DFT results

zinc- and titanium-codoped wurtzite GaN, with 12.5% and 12.5% of cation sites occupied, respectively, fully relaxed, one Ga36Zn6Ti6N48 SQS, lowest unconstrained polarization switching pathway found for 48 f.u. | DFT (LDA) (remark: not checked against measurements) | ferroelectric switching barrier: 97.3 meV per formula unit
polar orthorhombic (Pca21) ZrO2 with Ba on 3.12% of the cation sites and compensating vacancies on 1.56% of the O sites, (111) film at 0% biaxial strain, one quasi-random Zr31BaO63 cell, lowest unconstrained path found for polarization reversal in 32 formula units | DFT (PBEsol) (remark: not checked against measurements) | ferroelectric switching barrier: 43.3 meV per formula unit
polar orthorhombic (Pca21) HfO2 with Si on 6.25% of the cation sites, (111) film at 0% biaxial strain, one quasi-random Hf30Si2O64 cell, lowest unconstrained path found for polarization reversal in 32 formula units | DFT (LDA) (remark: not checked against measurements) | ferroelectric switching barrier: 29.2 meV per formula unit
magnesium- and tantalum-codoped wurtzite AlN, with 16.7% and 8.33% of cation sites occupied, respectively, (0001) film, biaxial strain ε = -2%, one Al36Mg8Ta4N48 quasirandom cell, lowest-lying unconstrained +P to −P path found, 48 f.u. | DFT (LDA) (remark: not checked against measurements) | ferroelectric switching barrier: 90.7 meV per formula unit
Si-doped wurtzite AlN with Si on 6.25% of cation sites and charge-compensating vacancies on 2.08% of cation sites, fully relaxed, one Al44Si3N48 SQS, lowest unconstrained polarization switching pathway found for 48 f.u. | DFT (r2SCAN) (remark: not checked against measurements) | ferroelectric switching barrier: 66.6 meV per formula unit
Sn-doped polar orthorhombic (Pca2_1) HfO2 with Sn on 6.25% of the cation sites and uncompensated vacancies on 1.56% of the O sites, zero stress, single Hf30Sn2O63 SQS, homogeneous polarization switching via Pbcm, O ions crossing the cation planes | DFT (r2SCAN) (remark: not checked against measurements) | ferroelectric switching barrier: 168.9 meV per formula unit | relative energy of the reversed state (initial state = 0, dopants not redistributed): 0.1 meV per formula unit | Psp (half the switching charge along c): 69.8 μC/cm²
GaN (wurtzite), Y content 33.3% of cation sites, (0001) layer under equibiaxial strain of +1%, one Ga32Y16N48 special quasi-random cell, domain-wall-free polarity inversion through the h-BN-like layered structure | DFT (LDA) (remark: not checked against measurements) | ferroelectric switching barrier: 280.0 meV per formula unit | relative energy of the reversed state (initial state = 0, dopants not redistributed): -0.2 meV per formula unit
orthorhombic Pca2_1 HfO2 with Y and Gd on 3.12% and 3.12% of the cation sites and compensating V_O on 1.56% of the O sites, mechanically free, single SQS configuration Hf30YGdO63, uniform polarization flip, spacer layers turn polar and polar layers turn into spacers | r²SCAN+rVV10 (remark: not checked against measurements; another path to the same state is lower) | ferroelectric switching barrier: 94.3 meV per formula unit